Computed values

At the r²SCAN+rVV10 level, a free-standing (101) film of 6 cation layers cut from tetragonal (P42/nmc) ZrO2 (indexed on a 3.6 × 3.6 × 5.2 Å cell, bare, doped with 1 Nb for Zr and 1 N for O per 45 Å² cell, dopants in the outermost cation layer) (remark: not checked against measurements) shows a mean Nb ECoN of 4.2, an average nearest-neighbor bond length of Nb of 1.934 Å, an avg. Nb partial charge (Bader) of 2.69 e, a ⟨N_cat⟩ of N of 4, an average nearest-neighbor bond length of N of 2.170 Å and an avg. N partial charge (Bader) of -1.60 e.